{"compound": "HSeY", "space_group": "P6₃/mmc", "system": "temperature: 300, carriers: holes, doping: 19", "method": "AMSET in r2SCAN with spin-orbit coupling", "p-type carrier mobility at 300 K computed with AMSET [cm2/V·s]": 128, "p-type Seebeck coefficient S (10¹⁹ cm⁻³, 300 K, AMSET) [μV/K]": 179, "maximum p-type power factor at 300 K from AMSET [μW/(cm K²)]": 9.1}
{"compound": "F₄InOTa", "space_group": "C2", "method": "r2SCAN+rVV10", "net magnetic moment μ [μB per atom]": 0.00}
{"compound": "HfNbSi", "space_group": "Pnma", "method": "anisotropic Eliashberg theory in r2SCAN", "superconducting transition temperature from anisotropic Eliashberg theory with the r2SCAN functional [K]": 0.0}
{"compound": "calcium carbodiimide", "space_group": "R3̄m", "method": "rev-vdW-DF2", "net magnetic moment μ [μB per atom]": 0.00}